{"compound": "amorphous InGaZnO4 (cooled at 270 K/ps)", "system": "O atom (bonded to 1 In, 1 Ga and 1 Zn; 3.97 Å from the defect) at interstitial H (charge -1; as a hydroxyl; nearest metals Zn at 2.6 Å, In at 2.7 Å, In at 2.7 Å, In at 2.7 Å and In at 2.9 Å)", "method": "LAK on r²SCAN geometries", "remark": "such values missed their lab check; a learned potential made the glass; it may ionize in a larger cell; metals trap two of the electrons, and in HSE06 such forms are almost never as stable as charge +1", "¹⁷O quadrupolar coupling constant C_Q [MHz]": -4.71}